DFT results

Neutral Si on the S site (site 2 of 6) in Ag2In2S6Si [Cc, No. 9] (44-atom cell) was studied in HLE16, where its theoretical HOMO-LUMO energy gap ΔEHL equals 0.685 eV.

An As-for-Se substitution in zinc gallium selenide [P-42m, No. 111] (1 in 16) was studied in DFT (PBEsol), where its theoretical HOMO-LUMO energy gap ΔEHL equals 0.119 eV.

Within DSH, a Bi-for-Te substitution in S4SnTe [Pmn21, No. 31] (1 in 4) is found to have a theoretical HOMO-LUMO energy gap ΔEHL of 0.000 eV.

The neutral B vacancy in Al3As2BP2 [Pmm2, No. 25] (72-atom cell) was studied in DFT (r2SCAN), where its theoretical HOMO-LUMO energy gap ΔEHL equals 0.000 eV.